Simulation summary

| compound | symmetry | theory | remark | bulk modulus [GPa] |
|---|---|---|---|---|
| Sc2Co4MgZn | Amm2 | MACE-MPA-0 (machine-learned potential) | - | 120 |
| CaMg2Au3 | P4/mmm | DFT-PBEsol | - | 78 |
| Mn2VS4 | C2/m | SevenNet-l3i5 (machine-learned potential) | - | 34 |
| PtCu5Zn6 | Immm | DFT-r2SCAN | doubtful: it relaxed to a cell whose proportions differ from the given one's by over 8% | 142 |
| Li2IrI3Br3 | P1 | rVV10 | - | 20 |
| ZnSiSb2 | I-42d | PET-OMAD-S (machine-learned potential) | - | 52 |
| BaCuZn2 | R-3m | PET-OMAD-S (machine-learned potential) | - | 47 |
| SrIn2Ge2O8 | P-3 | MACE-MPA-0 (machine-learned potential) | - | 71 |
| Cs2GeCl4Br2 | I4/mmm | PET-OMAD-S (machine-learned potential) | - | 11 |
| Ti5AlPb2 | I4/mcm | PET-MAD-S 1.6 (machine-learned potential) | - | 97 |
| Ti6C3S2 | C2/m | MACE-MPA-0 (machine-learned potential) | - | 142 |
| WTiO4 | I41md | PET-OMAD-S (machine-learned potential) | - | 238 |
| La3FeAl3Si2 | P-62m | DFT-PBEsol | - | 81 |
| CaY2InN | P4/mmm | DFT-PBEsol | - | 81 |
| Cs4Pb4I9Br3 | Pm | PET-MAD-S 1.6 (machine-learned potential) | - | 13 |
| Ba3VO6 | Cmc21 | MACE-MPA-0 (machine-learned potential) | doubtful: the cell is unstable against strain in DFT | 50 |
| TiTaZnC | R3m | SevenNet-0 (machine-learned potential) | - | 129 |
| NbNi2 | I4/mmm | DFT-PBEsol | - | 222 |
| SrCaNI | R-3m | PET-OMat-S+D3(BJ) (machine-learned potential) | - | 50 |
| Ti3Ir2In3 | P-62m | DFT-PBEsol | - | 153 |
| NiTaO4 | I41md | DFT-PBEsol | - | 204 |
| ScHfP2 | R-3m | DFT-PBEsol | - | 127 |
| Cd4O2TeSe | I-4 | MACE-MPA-0 (machine-learned potential) | - | 57 |
| ScVO3 | R3c | PET-OMat-S (machine-learned potential) | - | 186 |